Simulation summary

Q: What does RPBE ΔSCF on r2SCAN+rVV10 geometries give for a surface Ru atom (bonded to 9 Ru, and to N and Hf of the adsorbate; 0.2 Å above the adsorbate-free surface's top heavy atom; one of 2 alike) beside intact adsorbed Hf(NEt2)4 on pristine ruthenium (0001) substrate (coverage 0.63 per nm²) (remark: its lab check passed, but had no case like this)?
A: The core-level Ru 3d5/2 binding energy (from the Fermi level, calibrated to one measured line) is 279.73 eV and the core-level Ru 3d5/2 binding-energy shift (relative to the substrate's own line) is -0.27 eV.